Task: estimate the r2SCAN result for Ba2Cu4Zn5 (#12).
Answer: reflectance (λ = 450 nm) 57 %, reflectance (λ = 550 nm) 67 %, reflectance (λ = 633 nm) 70 % and reflectance (λ = 650 nm) 71 %

Task: estimate the r2SCAN result for Ni2SnTe (#187).
Answer: Te 5s orbital occupancy per atom 1.8, DOS-weighted average of E − E_F over occupied Te 5s states -12.54 eV, Te 5p orbital occupancy per atom 4.3 and DOS-weighted average of E − E_F over occupied Te 5p states -4.58 eV

Task: estimate the r2SCAN result for CaYPd6 (#187).
Answer: D(E_F) 0.45 per eV per atom

Task: estimate the r2SCAN+rVV10 shifted to the HSE06 gap result for C18H14CuN8 (#2).
Answer: refractive index at 589 nm in a direction 48° from the a axis 1.62, refractive index at 589 nm in a direction 43° from the a axis 1.78 and 589 nm refractive index for polarization 43° off the c-axis 1.87

Task: estimate the r2SCAN+rVV10 result for niobium(III) bromide (#2).
Answer: electric field gradient V_zz at Nb -12.5 ×10²¹ V/m², EFG asymmetry parameter η at the Nb site 0.44, Nb quadrupolar coupling magnitude 96.9 MHz and frequency of the uppermost Nb NQR line 15.9 MHz

Q: What does r2SCAN give for LiTl(CO3)2 (#148)?
A: The electron DOS effective mass is 1.9 m_0, the N_c at 300 K is 6.4e+19 per cm³, the E_CB2 − E_CB1 is 3.54 eV, the m_h* is 3.5 m_0, the m_dh* is 14 m_0 and the effective density of states at the valence band edge at 300 K is 1.4e+21 per cm³.

Q: What does r2SCAN+rVV10 give for C7H7IO2 (#4)?
A: The band gap pressure coefficient is -84.3 meV/GPa, the calculated slope of E_g versus the natural logarithm of volume is 0.82 eV, the calculated direct band gap deformation potential ∂E_g,dir/∂ln V is 0.66 eV and the bulk modulus (K) is 9.7 GPa.

Q: What does r2SCAN give for Zn2Ga6Al (#146)?
A: The free-carrier plasma energy without interband screening is 7.30 eV, the lowest unscreened intraband plasma energy over electric-field directions is 6.93 eV, the ħω of the lowest plasmon is 13.63 eV, the LSPR quality factor −ε′/ε″ (λ = 633 nm) is 1.5, the solar absorptance of an opaque sample is 14 % and the visible light transmission (VLT) through a 10 nm film is 10 %.

Q: What does HSE06 give for Li2RaZn2Ge2 (#166)?
A: The calculated E_gap is 0.00 eV.

Task: estimate the r2SCAN result for Ti4InSnN2 (#187).
Answer: Drude plasma frequency 3.72 eV, root mean square (RMS) electron velocity on the Fermi surface 3.63 ×10⁵ m/s, ρλ 15.7 ×10⁻¹⁶ Ω m², minimum plasma frequency 2.32 eV, maximum plasma frequency 4.25 eV and ρλ product along the best axis 12.7 ×10⁻¹⁶ Ω m²

Task: estimate the r2SCAN result for CuPt4Se8 (#216).
Answer: calculated band gap including spin-orbit coupling 0.00 eV

Q: What does r2SCAN give for BaSrYNbO6 (#216)?
A: The NN Nb–O separation is 1.99 Å, the NN Y–O separation is 2.22 Å, the NN Ba–O separation is 2.97 Å and the NN Sr–O separation is 2.97 Å.

Task: estimate the r2SCAN result for MgPdAgGe (F-43m).
Answer: volume 16.2 A^3/atom

Task: estimate the r2SCAN+U+rVV10 result for AgV2Cl8 (#12).
Answer: Ag atomic magnetic moment μ(Ag) -0.07 μ_B and V atomic magnetic moment μ(V) 1.37 μ_B

Q: What does HSE06 give for Re4Xe3O10F14 (#2)?
A: The calculated direct band gap is 3.24 eV, the calculated band gap including spin-orbit coupling is 3.21 eV and the calculated minimum direct band gap with spin-orbit coupling is 3.21 eV.

Q: What does r2SCAN+rVV10 give for GeSeS (#25)?
A: The B_0 is 30 GPa.